Computed values

When an yttrium–scandium defect pair (Y_Hf–Sc_Hf) in ferroelectric orthorhombic HfO2 is calculated with HSE06 hybrid DFT (remark: the host may rearrange around Sc_Hf–Y_Hf(+1); a lower state of Sc_Hf–Y_Hf(+1) may be missing; the host may rearrange around Sc_Hf(+1)), the Eb for (Sc_Hf-Y_Hf)^1+ from Sc_Hf^1+ + Y_Hf^0 (positive = bound) is 0.70 eV.